{"formula": "CuBe", "sg": "Pm-3m", "xc": "r²SCAN", "ħω_p [eV]": 9.73, "RMS Fermi velocity [×10⁵ m/s]": 12.2, "ρ0 × λ [×10⁻¹⁶ Ω m²]": 6.34}
{"formula": "Ag₅PTe₆", "sg": "C2/m", "xc": "r2SCAN+rVV10", "ħω_p [eV]": 4.04, "RMS Fermi velocity [×10⁵ m/s]": 5.70, "ρ0 × λ [×10⁻¹⁶ Ω m²]": 18.2, "smallest principal plasma frequency [eV]": 3.85, "maximum plasma frequency [eV]": 4.25, "best-axis ρλ [×10⁻¹⁶ Ω m²]": 17.0}
{"formula": "ordered Mg₀.₂Zn₀.₈Rh", "sg": "P4/mmm", "xc": "r²SCAN", "ħω_p [eV]": 6.72, "RMS Fermi velocity [×10⁵ m/s]": 7.14, "ρ0 × λ [×10⁻¹⁶ Ω m²]": 8.00, "smallest principal plasma frequency [eV]": 5.81, "maximum plasma frequency [eV]": 7.13, "best-axis ρλ [×10⁻¹⁶ Ω m²]": 7.05}
{"formula": "LaNiHf₂N₄", "sg": "Cmcm", "xc": "r²SCAN", "ħω_p [eV]": 2.02, "RMS Fermi velocity [×10⁵ m/s]": 2.88, "ρ0 × λ [×10⁻¹⁶ Ω m²]": 37.3, "smallest principal plasma frequency [eV]": 1.17, "maximum plasma frequency [eV]": 2.41, "best-axis ρλ [×10⁻¹⁶ Ω m²]": 26.2}